We ran r²SCAN+rVV10 on the reaction Si-O + H2 → Si-H + H-O of one molecule with one Si-O bond in amorphous MgSiO3 (at one 1.56 Å bond picked for a low transition state, with the attacked Si bonded to 4 O, and the leaving O to 1 Si and 1 Mg at an angle of 144° to the bond, before the molecule comes) (remark: a learned potential made the glass) and found that its attacked-Si Bader charge is 3.24 e and its Bader effective charge of the departing O atom is -1.60 e.
When the reaction Si-O + CH3OH → Si-OCH3 + H-O of one molecule with one Si-O bond in B/P co-doped amorphous silica (3 B and 2 P per 14 Si, Si<sub>28</sub>B<sub>6</sub>P<sub>4</sub>O<sub>75</sub> supercell) (at one 1.6 Å bond picked as typical, with the attacked Si bonded to 4 O, and the leaving O to 2 Si at an angle of 138° to the bond, at the transition state) is calculated with r²SCAN+rVV10 (remark: the glass is a bond-switching model; a higher saddle may lie on the way), the attacked-Si Bader charge is 3.26 e, the Bader effective charge of the departing O atom is -1.53 e, the q<sub>Bader</sub>(O of the molecule) is -1.32 e and the atoms-in-molecules (AIM) net charge of the transferred hydrogen is 0.64 e.
We ran r²SCAN+rVV10 on the reaction Si-H + CH3OH → Si-OCH3 + H2 of one molecule with one Si-H bond in a-Si:H with C_H = 10 at.% (simulation cell: H<sub>12</sub>Si<sub>108</sub>) (at one 1.5 Å bond picked as typical, with the attacked Si bonded to H at 1.50, Si at 2.38, Si at 2.39 and Si at 2.41 Å, and the leaving H to 1 Si, before the molecule comes) (remark: a learned potential made the glass) and found that its attacked-Si Bader charge is 0.58 e and its Bader effective charge of the departing H atom is -0.64 e.
We ran r²SCAN+rVV10 on the reaction Si-OH + HBr → Si-Br + H2O of one molecule with one Si-OH bond in amorphous SiO2 with one OH group to six Si (modelled as Si36O75H6) (at one 1.61 Å bond picked as typical, with the attacked Si bonded to 4 O, and the leaving O to 1 H and 1 Si at an angle of 120° to the bond, at the transition state) (remark: the glass is a bond-switching model; leaves out any barrier to the bond's final parting) and found that its attacked-Si Bader charge is 3.25 e, its Bader effective charge of the departing O atom is -1.42 e, its q<sub>Bader</sub>(Br of the molecule) is -0.62 e and its atoms-in-molecules (AIM) net charge of the transferred hydrogen is 0.59 e.
When the reaction Si-O + HCl → Si-Cl + H-O of one molecule with one Si-O bond in densified vitreous SiO<sub>2</sub> (at one 1.63 Å bond picked as typical, with the attacked Si bonded to 4 O, and the leaving O to 2 Si at an angle of 124° to the bond, in the product) is calculated with r²SCAN+rVV10 (remark: the glass is a bond-switching model; the attacked bond doesn't fully break), the attacked-Si Bader charge is 3.20 e, the Bader effective charge of the departing O atom is -1.53 e, the q<sub>Bader</sub>(Cl of the molecule) is -0.75 e and the atoms-in-molecules (AIM) net charge of the transferred hydrogen is 0.67 e.
When the reaction Si-O + HF → Si-F + H-O of one molecule with one Si-O bond in glassy CaMgSi<sub>2</sub>O<sub>6</sub> (at one 1.6 Å bond picked for a low transition state, with the attacked Si bonded to 4 O, and the leaving O to 1 Si and 2 Ca at angles of 94° and 134° to the bond, before the molecule comes) is calculated with r²SCAN+rVV10 (remark: a learned potential made the glass), the attacked-Si Bader charge is 3.22 e and the Bader effective charge of the departing O atom is -1.59 e.
When the reaction Si-H + HCl → Si-Cl + H2 of one molecule with one Si-H bond in Si<sub>52</sub>N<sub>56</sub>H<sub>16</sub> supercell representing Si-rich amorphous SiN:H with 13 at% H (at one 1.48 Å bond picked as typical, with the attacked Si bonded to 1 H and 3 N, and the leaving H to 1 Si, in the product) is calculated with r²SCAN+rVV10 (remark: the glass is a bond-switching model), the attacked-Si Bader charge is 3.06 e and the q<sub>Bader</sub>(Cl of the molecule) is -0.76 e.
We ran r²SCAN+rVV10 on the reaction Si-N + HBr → Si-Br + H-N of one molecule with one Si-N bond in glassy Si<sub>4</sub>O<sub>5</sub>N<sub>2</sub> (at one 1.75 Å bond picked for a low transition state, with the attacked Si bonded to 2 O and 2 N, and the leaving N to 3 Si at angles of 115° and 129° to the bond, before the molecule comes) (remark: a learned potential made the glass) and found that its attacked-Si Bader charge is 3.17 e and its Bader effective charge of the departing N atom is -2.30 e.
When the reaction Si-O + HBr → Si-Br + H-O of one molecule with one Si-O bond in glassy HfSiO<sub>4</sub> (at one 1.62 Å bond picked as typical, with the attacked Si bonded to 4 O, and the leaving O to 2 Si at an angle of 138° to the bond, with the molecule beside it, before it reacts) is calculated with r²SCAN+rVV10 (remark: a learned potential made the glass), the attacked-Si Bader charge is 3.26 e, the Bader effective charge of the departing O atom is -1.64 e, the q<sub>Bader</sub>(Br of the molecule) is -0.13 e and the atoms-in-molecules (AIM) net charge of the transferred hydrogen is 0.16 e.
We ran r²SCAN+rVV10 on the reaction Si-O + CH3OH → Si-OCH3 + H-O of one molecule with one Si-O bond in glassy Si<sub>2</sub>N<sub>2</sub>O (at one 1.64 Å bond picked as typical, with the attacked Si bonded to 1 O and 3 N, and the leaving O to 2 Si at an angle of 128° to the bond, at the transition state) (remark: a learned potential made the glass; the attacked bond doesn't fully break) and found that its attacked-Si Bader charge is 3.09 e, its Bader effective charge of the departing O atom is -1.53 e, its q<sub>Bader</sub>(O of the molecule) is -1.34 e and its atoms-in-molecules (AIM) net charge of the transferred hydrogen is 0.64 e.
We ran r²SCAN+rVV10 on the reaction Si-CH3 + H2S → Si-SH + CH4 of one molecule with one Si-CH3 bond in carbon-doped oxide (SiCOH) with one CH3 for every three Si (amorphous Si<sub>30</sub>C<sub>10</sub>O<sub>55</sub>H<sub>30</sub> model) (at one 1.84 Å bond picked for a low transition state, with the attacked Si bonded to 3 O and 1 C, and the leaving C to 3 H and 1 Si at angles of 109°, 111° and 112° to the bond, at the transition state) (remark: the glass is a bond-switching model) and found that its attacked-Si Bader charge is 3.14 e, its Bader effective charge of the departing C atom is -0.60 e, its q<sub>Bader</sub>(S of the molecule) is -0.48 e and its atoms-in-molecules (AIM) net charge of the transferred hydrogen is 0.17 e.
When the reaction Si-O + H2 → Si-H + H-O of one molecule with one Si-O bond in a-SiOₓ (x = 1.75, Si<sub>40</sub>O<sub>70</sub> model) (at one 1.63 Å bond picked as typical, with the attacked Si bonded to 3 O and 1 Si, and the leaving O to 2 Si at an angle of 144° to the bond, at the transition state) is calculated with r²SCAN+rVV10 (remark: the glass is a bond-switching model), the attacked-Si Bader charge is 2.59 e, the Bader effective charge of the departing O atom is -1.50 e, the Bader charge q of the attacking H from the incoming molecule is -0.62 e and the atoms-in-molecules (AIM) net charge of the transferred hydrogen is 0.56 e.